Computed values

Formula & Case & Theory & Remark & Result \\
\hline
bare monoclinic HfO2(001) & ordered monolayer of the amine C4H11N (R-NH2 → RNH2*, R = butyl) & optB88-vdW on rev-vdW-DF2 geometries & not checked against measurements; a small difference, which magnifies errors; at one density or more, includes a rearrangement of the surface & reaction energy per added molecule (on going from 2.53 to 3.79 per nm², negative if favourable) -1.6 eV \\
clean (110) facet of W & inhibitor layer of CF3COOH (bound by CF3COOH → C2OF3* + O* + ½ H2), in-plane cell area 1.48 nm² & RPBE//r2SCAN+rVV10 & r2SCAN+rVV10 missed its lab check on layers' densities and losses; the first product reacted further & reaction energy per added molecule (from 0 to 0.7 per nm²) -2.71 eV; reaction energy per added molecule (from 0.7 to 1.3 per nm²) -2.81 eV; reaction energy per added molecule (from 1.3 to 2 per nm²) -2.52 eV; reaction energy per added molecule (from 2 to 2.7 per nm²) -1.64 eV; reaction energy per added molecule (from 2.7 to 3.4 per nm²) -1.54 eV; reaction energy per added molecule (from 3.4 to 4 per nm²) -0.14 eV \\
bare TiN(100) & ordered monolayer of the amine C12H27N (R-NH2 → RNH2*, R = dodecyl) & optB88-vdW on rev-vdW-DF2 geometries & not checked against measurements; a small difference, which magnifies errors & reaction energy per added molecule (on going from 3.20 to 3.74 per nm², negative if favourable) -1.8 eV; reaction energy per added molecule (on going from 3.74 to 4.48 per nm², negative if favourable) -2.3 eV \\
Al2O3(0001) (α phase, clean surface) & ordered monolayer of the thiol C6H5F9S (R-SH → RS* + H*, R = 1H,1H,2H,2H-perfluorohexyl, H* on a surface anion) & BEEF-vdW on rev-vdW-DF2 geometries & not checked against measurements; a small difference, which magnifies errors & reaction energy per added molecule (on going from 2.04 to 2.56 per nm², negative if favourable) -1.2 eV; reaction energy per added molecule (on going from 2.56 to 3.41 per nm², negative if favourable) -1.1 eV \\
bare (101)-oriented anatase TiO2 substrate & ordered monolayer of the carboxylic acid C13H10O2 (R-COOH → RCOO* + H*, R = biphenyl-4-yl, H* on a surface anion) & r2SCAN+rVV10 on rev-vdW-DF2 geometries & not checked against measurements; a small difference, which magnifies errors; at one density or more, protons moved, so the layer isn't quite the equation's product & reaction energy per added molecule (on going from 2.58 to 3.45 per nm², negative if favourable) -2.0 eV; reaction energy per added molecule (on going from 3.45 to 5.17 per nm², negative if favourable) -0.9 eV \\
clean (111) facet of Cu & inhibitor layer of p-toluidine (bound by toluidine → C7H8N* + ½ H2), in-plane cell area 1.48 nm² & rev-vdW-DF2//r2SCAN+rVV10 & r2SCAN+rVV10 missed its lab check on layers' densities and losses & reaction energy per added molecule (from 4 to 4.7 per nm²) 0.19 eV \\
amorphous SiO2 with 4.1 OH per nm² & inhibitor layer of CF3C2H4SH (bound by CF3C2H4SH + OH* → C3H4SF3* + H2O), 1.45 nm² cell & optB88-vdW//r2SCAN+rVV10 & r2SCAN+rVV10 missed its lab check on layers' densities and losses; one patch of a glass that a learned potential made; the full layer is unfavourable at 200 °C and 100 Pa; the slab has a lower form; this layer may not form & reaction energy per added molecule (from 2.8 to 3.4 per nm²) 0.47 eV; reaction energy per added molecule (from 3.4 to 4.1 per nm²) 0.92 eV \\
bare monoclinic WO3(001) & ordered monolayer of the sulfonic acid C10H5F17O3S (R-SO3H → RSO3* + H*, R = 1H,1H,2H,2H-perfluorodecyl, H* on a surface anion) & BEEF-vdW on rev-vdW-DF2 geometries & not checked against measurements; a small difference, which magnifies errors; at one density or more, protons moved, so the layer isn't quite the equation's product & reaction energy per added molecule (on going from 1.84 to 3.69 per nm², negative if favourable) -1.9 eV \\
bare Cu2O(111) & ordered monolayer of the carboxylic acid C12H22O2 (R-COOH → RCOO* + H*, R = undec-10-enyl, H* on a surface anion) & optB88-vdW on rev-vdW-DF2 geometries & not checked against measurements; a non-stoichiometric surface may be more stable; a small difference, which magnifies errors; at one density or more, not every molecule is bonded to the surface; at one density or more, protons moved, so the layer isn't quite the equation's product; at one density or more, includes a rearrangement of the surface & reaction energy per added molecule (on going from 3.23 to 4.84 per nm², negative if favourable) -2.3 eV \\
clean (110) facet of Mo & inhibitor layer of trimethylamine (bound by NMe3 → C3H8N* + ½ H2), in-plane cell area 1.54 nm² & r2SCAN+rVV10 & this method missed its lab check on layers' densities and losses; its electronic state is in doubt & reaction energy per added molecule (from 0 to 0.7 per nm²) -1.44 eV; reaction energy per added molecule (from 0.7 to 1.3 per nm²) -1.21 eV; reaction energy per added molecule (from 1.3 to 2 per nm²) -0.97 eV; reaction energy per added molecule (from 2 to 2.6 per nm²) -0.97 eV; reaction energy per added molecule (from 2.6 to 3.3 per nm²) -0.69 eV; reaction energy per added molecule (from 3.3 to 3.9 per nm²) -0.06 eV \\
clean Ru(0001) single-crystal surface & ordered monolayer of the phosphonic acid C12H27O3P (R-PO(OH)2 → RPO3* + H2, R = dodecyl) & optB88-vdW on rev-vdW-DF2 geometries & not checked against measurements; a small difference, which magnifies errors & reaction energy per added molecule (on going from 3.17 to 3.97 per nm², negative if favourable) -3.8 eV; reaction energy per added molecule (on going from 3.97 to 4.54 per nm², negative if favourable) -3.6 eV \\